First-principles data

## Ba2IrZnN (space group P4/mmm)
optPBE-vdW results
DOS within ~0.4 eV of EF: 0.547 states/eV per atom

## Nb6PtAg (space group Pm-3), Li substituting for Ag, 1 in 4
GGA-PBEsol results
DOS within ~0.4 eV of EF: 1.020 states/eV per atom

## LaCr₂Si₂C (space group P4/mmm, tetragonal)
HSE06 hybrid DFT results
calculated Eg: 0.00 eV

## HfTi7C2N2 (space group Pmm2), neutral Ti vacancy (site 2 of 5), 36-atom cell
r2SCAN+SOC results
DOS within ~0.4 eV of EF: 0.609 states/eV per atom

## BaMn₂Al₉ (space group P6/mmm, hexagonal)
HSE06 hybrid DFT results
remark: doubtful
E_f: -0.09 eV per atom

## (101̄0)-oriented ThNF surface (space group R3̄m, rhombohedral), thickness t = 6.9 Å
TASK results
ionization potential (IP): 3.74 eV

## V₄Au₂CN (space group P3̄m1, trigonal), Si_{C} defect, 1 out of 4
HSE06 hybrid DFT results
DOS within ~0.4 eV of EF: 0.523 states/eV per atom

## cubic BaMoO₃, Na_{Ba} defect, 25% Na doping
r2SCAN+SOC results
DOS within ~0.4 eV of EF: 0.347 states/eV per atom

## Ba₄MgAgSn₄ (space group Cm, monoclinic)
OFR2 results
calculated Eg: 0.00 eV

## Ga₄Al₃Sb₇ (space group R3, rhombohedral), Al_{Sb}⁰ defect (next to 1 Al and 3 Ga), 28-atom simulation cell, with respect to the elemental phases
r2SCAN meta-GGA results
defect formation enthalpy ΔHf: 2.16 eV

## hcp Au (space group P63/mmc)
OFR2 results
remark: doubtful
DOS within ~0.4 eV of EF: 0.319 states/eV per atom

## (100)-oriented AgCu₄ surface (space group P4/nmm, tetragonal), thickness t = 10.8 Å
HSE06 hybrid DFT results
remark: doubtful: it includes the strain energy of another functional's geometry
surface energy σ: 1.26 J/m²

## Sb₂Se₃, Bi_{Se} defect (site 1 of 2) in a sheet, 1 out of 18
DFT-LDA results
remark: doubtful: the result may have an error that comes from the set-up or the analysis
electron work function: 4.56 eV

## Fe₉Se₇S (space group F4̄3m, cubic)
GGA-PBEsol results
remark: doubtful
density: 6.745 g/cm³
average distance from each atom to its closest neighbor: 2.288 Å
unit-cell edge length a: 10.23 Å
Se–neighbour distance averaged over the 4 closest atoms: 2.336 Å
S–neighbour distance averaged over the 4 closest atoms: 2.210 Å

## TiMo₂Se₆ (space group P3m1, trigonal), Te_{Se} defect (site 6 of 6), 1 out of 24
optB88-vdW results
DOS within ~0.4 eV of EF: 0.222 states/eV per atom

## KLiMnCl6 (space group P312)
GGA-PBEsol results
highest spin moment of any atom: 2.762 Bohr magnetons

## (110)-oriented VMnFeGa surface (space group F4̄3m, cubic), thickness t = 4.0 Å
r2SCAN meta-GGA results
remark: doubtful
average distance from each atom to its closest neighbor: 2.444 Å
slab thickness d between the centres of the outermost atoms: 2.300 Å
shortest interatomic distance: 2.403 Å

## (101)-oriented Y₂NiAl₄Si₂ surface (space group I4/mmm, tetragonal), thickness t = 8.0 Å
r2SCAN meta-GGA results
remark: doubtful
DOS within ~0.2 eV of EF: 0.456 states/eV per atom

## ZrCu₄Al (space group F4̄3m, cubic)
HSE06 hybrid DFT results
DOS within ~0.4 eV of EF: 0.448 states/eV per atom
polycrystalline shear modulus in the Voigt-Reuss-Hill approximation: 37.39 GPa
Hill Young's modulus EH: 102.5 GPa
elastic modulus C11: 151.8 GPa
elastic modulus C12: 122.0 GPa
elastic modulus C44: 67.96 GPa

## NbMo₃S₄Se₄ (space group Pmm2, orthorhombic), Sb_{Se} defect (next to 3 Mo), 1 out of 8
rVV10 results
ΔE_sub: 1.74 eV

## La₅TlSe₄ (space group I4/m, tetragonal)
PET-MAD-S 1.6 (machine-learned potential) results
E_f: -1.91 eV per atom

## (110)-oriented Fr₂NbBr₆ surface (space group Fm3̄m, cubic), thickness t = 11.4 Å
r2SCAN+SOC results
DOS within ~0.2 eV of EF: 1.308 states/eV per atom

## HfZrTiPdNi₃As₄ (space group P1, triclinic), V_{Ni}⁰ defect (4-fold site), 33-atom simulation cell, with respect to the elemental phases
TM results
remark: doubtful: it includes the strain energy of another functional's geometry
defect formation enthalpy ΔHf: 1.41 eV

## (112̄0)-oriented LaYBi₂ surface (space group R3̄m, rhombohedral), thickness t = 9.1 Å
HSE06 hybrid DFT results
remark: doubtful: it includes the strain energy of another functional's geometry
surface energy σ: 0.93 J/m²

## triclinic La₂W₂O₉, Y_{W} defect (6-fold site), 1 out of 4
HSE06 hybrid DFT results
calculated maximum gap around the Fermi energy: 2.415 eV
calculated highest occupied to lowest unoccupied eigenvalue gap: 2.415 eV
total spin moment ms of the cell: 3 Bohr magnetons
highest spin moment of any atom: 0.807 Bohr magnetons

## Cu₂GeTe₃ (space group Cc, monoclinic), Pb_{Ge} defect, 1 out of 6
r2SCAN meta-GGA results
ΔE_sub: -0.01 eV

## (100)-oriented CdTe surface (space group P4₂/mnm, tetragonal), thickness t = 11.9 Å
HSE06 hybrid DFT results
CBM depth below vacuum: 3.76 eV
measured: CdTe (cubic, F-43m): electron affinity 4.28 eV

## BaPd2Sb2, (100) film, about 7 Å thick, with Pt for the outermost Pd
vdW-DF3-opt1 results
electron work function: 3.93 eV

## ordered KTe₀.₅Se₁.₅ (space group P2₁/c, monoclinic), As_{Se} defect (site 3 of 3), 1 out of 12
r2SCAN+D3(BJ) results
remark: doubtful: it includes the strain energy of another functional's geometry
ΔE_sub: 0.83 eV

## Sc6SeS5 (space group C2/m), (010) surface, 16.5 Å film
r2SCAN meta-GGA results
surface energy σ: 1.14 J/m²

## HfTiNbN₃ (space group P3m1, trigonal)
MACE-MPA-0 (machine-learned potential) results
elastic modulus C44: 162.1 GPa
Poisson's ratio (Voigt–Reuss–Hill average): 0.300
polycrystalline longitudinal sound velocity: 6.851 km s⁻¹
S-wave velocity of the polycrystalline material: 3.664 km s⁻¹
Debye temperature ΘD from the average sound velocity: 551.8 K

## FeIr2Pt (space group I-4m2), (100) surface, 5.7 Å film
GGA-PBEsol results
magnetic moment per atom: 0.85 Bohr magnetons per atom